At the r2SCAN level, an O atom (bonded to 1 In, 1 Ga and 2 Zn; 3.84 Å from the defect) at interstitial H (charge +1; as a hydroxyl; nearest metals Ga at 2.5 Å, In at 2.8 Å, In at 2.9 Å, In at 3.0 Å and In at 3.0 Å) in a-InGaZnO4 (low density, 4.75 g/cc) (remark: not checked against measurements; a learned potential made the glass; includes a lasting rearrangement of the glass; without the cell's charged background, about 0.2 eV higher per unit of positive charge; with the core hole its sign may differ) shows an initial-state ΔBE(O 1s) vs. the O mean in the defect-free film of 0.69 eV and an O 1s binding energy shift without final-state effects, relative to the same atom in the absence of the defect of 0.54 eV.